Simulation summary

According to DFT (r2SCAN), HfCuSi2 (P4/nmm) has an average volume per atom of 15.1 Å³ per atom.
At the DFT (PBEsol) level, NaReF6 (Fm-3m) (remark: without LO-TO splitting) shows a highest optical phonon frequency at Γ of 688 cm^-1.
At the DFT-LDA level, VGe2 (vanadium digermanide) (P6_222) (-2% biaxial strain in the (0001) plane) shows a calculated band gap of 0.00 eV.
At the DFT (r2SCAN) level, Ba2CN2Cl2 (C2/m) shows a K0 of 39 GPa.